DFT results

[HSE06 (relaxed in HSE06)] vacant O site in amorphous InGaZnO₄ (270 K/ps quench) (remark: a learned potential made the glass; not checked against measurements; the RPA puts such levels lower in energy): standard deviation over samples of the +2/0 occupancy level, each charge at its most stable site = 0.21 eV